Crystal  Space group  System  Functional  Result
orthorhombic CuO2Sr  -  applied [010]–[001] shear of +2.4%  DFT (r2SCAN)  lowest optical phonon at the zone centre (negative if imaginary) 83.66 cm⁻¹
tetragonal AgGaSe2  P-4m2, No. 115  +2.4% strain along the [110] axis, no transverse cell relaxation  DFT (r2SCAN)  mean distance to the nearest neighbour 2.507 Å; shortest distance from Ag to its first shell of neighbours 2.658 Å; longest distance from Ag to its first shell of neighbours 2.658 Å